Simulation summary

Calculations on hexagonal GaNaO₄Si in P6₃ with r2SCAN shifted to the HSE06 gap yield a n(0) of 1.58, a high-frequency dielectric constant of 2.49, a 589 nm refractive index of 1.59, a zero-frequency electronic birefringence Δn(0) of 0.017, a refractive-index anisotropy at 589 nm of 0.017 and a constringence of 63.
With r2SCAN+rVV10 shifted to the HSE06 gap, we obtain for CsSrIrCl6 in P312 a n(0) of 1.70, a high-frequency dielectric constant of 2.89, a 589 nm refractive index of 1.73, a zero-frequency electronic birefringence Δn(0) of 0.001, a refractive-index anisotropy at 589 nm of 0.002 and a constringence of 33.
With r2SCAN+rVV10 shifted to the HSE06 gap, we obtain for rhombohedral ClHIPu in R3m a n(0) of 2.07, a high-frequency dielectric constant of 4.28, a 589 nm refractive index of 2.13, a zero-frequency electronic birefringence Δn(0) of 0.079, a refractive-index anisotropy at 589 nm of 0.107 and a constringence of 20.
Calculations on MoSe2Cl12 in Fdd2 with r2SCAN+U+rVV10 shifted to the HSE06 gap yield a n(0) of 2.25, a high-frequency dielectric constant of 5.05, a 589 nm refractive index of 2.46, a zero-frequency electronic birefringence Δn(0) of 0.090, a refractive-index anisotropy at 589 nm of 0.125 and a lowest photon energy with direct absorption coefficient α_dir ≥ 1 μm⁻¹ of 2.39 eV.
With r2SCAN shifted to the HSE06 gap, we obtain for CaB4S7 in Pmn21 a n(0) of 2.44, a high-frequency dielectric constant of 5.96, a 589 nm refractive index of 2.53, a zero-frequency electronic birefringence Δn(0) of 0.037, a refractive-index anisotropy at 589 nm of 0.043 and a constringence of 22.
Calculations on hexagonal Rb-K-Bi compound RbK₂Bi in P-6m2 with r2SCAN+rVV10 shifted to the HSE06 gap yield a n(0) of 2.80, a high-frequency dielectric constant of 7.85, a 589 nm refractive index of 2.58, a zero-frequency electronic birefringence Δn(0) of 0.193, a refractive-index anisotropy at 589 nm of 0.511 and a lowest photon energy with direct absorption coefficient α_dir ≥ 1 μm⁻¹ of 0.62 eV.
Calculations on monoclinic Sn(SeO₃)₂ (tin(IV) selenite) in P2₁/c with r2SCAN shifted to the HSE06 gap yield a n(0) of 1.84, a high-frequency dielectric constant of 3.38, a 589 nm refractive index of 1.87, a zero-frequency electronic birefringence Δn(0) of 0.140, a refractive-index anisotropy at 589 nm of 0.149 and a constringence of 36.
Calculations on rhombohedral AtBrN₂Sr₄ in R-3m with r2SCAN+rVV10 shifted to the HSE06 gap yield a n(0) of 2.23, a high-frequency dielectric constant of 4.97, a 589 nm refractive index of 2.38, a zero-frequency electronic birefringence Δn(0) of 0.040, a refractive-index anisotropy at 589 nm of 0.043 and a constringence of 8.9.